## post-abstraction complex for PtF$_{6}$ + CH$_{3}$ → PtF$_{5}$ + CH$_{3}$F (gas phase), multiplicity = 2
ωB97X-D3(BJ) results
d(Pt–F) for the bond broken by the reaction: 2.11 Å
bond order (Mayer) of the Pt–F bond broken on going from reactants to products: 0.29
r(C–F) for the bond made in the reaction: 1.45 Å
MBO of the C–F bond that forms in the reaction: 0.70

## pre-reaction complex of the gas-phase ligand exchange PtF$_{6}$ + Al(CH$_{3}$)$_{3}$ → Pt(CH$_{3}$)F$_{5}$ + Al(CH$_{3}$)$_{2}$F, in the S = 1 spin state
ωB97X-D3(BJ) results
d(Pt–F) for the bond broken by the reaction: 2.16 Å
bond order (Mayer) of the Pt–F bond broken on going from reactants to products: 0.24
d(Al–C) for the bond broken by the reaction: 2.43 Å
bond order (Mayer) of the Al–C bond broken on going from reactants to products: 0.51
r(Pt–C) for the bond made in the reaction: 3.85 Å
MBO of the Pt–C bond that forms in the reaction: 0.00

## the gas-phase ligand exchange PtF6 + AlCl3 → PtClF5 + AlCl2F
ωB97X-D3(BJ) results
d(Pt-F) for the reacting bond of reactant 1: 1.82 Å
Mayer bond order (MBO) of the reactive Pt–F bond in the first reactant: 0.93
Hirshfeld charge q_Pt in reactant 1: 1.05 e
R_Al–Cl (reacting bond in reactant 2): 2.07 Å
Mayer bond order in reactant 2 of the Al–Cl bond involved in the reaction: 1.27
Hirshfeld charge at the Al center of the second reactant: 0.54 e